Computed values

| compound | system | theory | remark | result |
|---|---|---|---|---|
| bare Ru(0001) slab | reaction Ru(PhEt)(Et-chd) → Ru(PhEt)* + Et-chd* (Ru(PhEt)(Et-chd) = (1-ethyl-1,4-cyclohexadiene)(ethylbenzene)ruthenium) at a full inhibitor layer of aniline (bound by aniline → C6H6N* + ½ H2; 1.9 per nm²), less one molecule per cell,, surface cell area 1.57 nm², p = 10 Pa | transition-state theory on r2SCAN+rVV10 | not checked against measurements; a by-product's leaving isn't counted; from a constrained structure, not a true saddle; the product can fall back, so it assumes a further step that takes 1 s; with estimated vibrations | log10 of the net turnover frequency in s⁻¹ at 150 °C, neglecting competing reactions -9.8; log10 of the net turnover frequency in s⁻¹ at 250 °C, neglecting competing reactions -5.5; log10 of the net turnover frequency in s⁻¹ at 350 °C, neglecting competing reactions -4.1 |
| amorphous SiO2 with 4.1 OH per nm² | reaction O-H* + SiMe2(C2H4CF3)(NMe2) → O-SiMe2(C2H4CF3)* + HNMe2 (SiMe2(C2H4CF3)(NMe2) = (dimethylamino)dimethyl(3,3,3-trifluoropropyl)silane), 1.45 nm² cell, gas at 10 Pa | transition-state theory on HSE06-D3(BJ)//r2SCAN+rVV10 | r2SCAN+rVV10 missed its lab check on sticking probabilities; one patch of a glass that a learned potential made; the saddle may be that of another motion; the slab has a lower form | log10 of the net turnover frequency in s⁻¹ at 150 °C, neglecting competing reactions 0.6; log10 of the net turnover frequency in s⁻¹ at 250 °C, neglecting competing reactions -0.2; log10 of the net turnover frequency in s⁻¹ at 350 °C, neglecting competing reactions -0.8; log10 of the net turnover frequency in s⁻¹ at 450 °C, neglecting competing reactions -1.2 |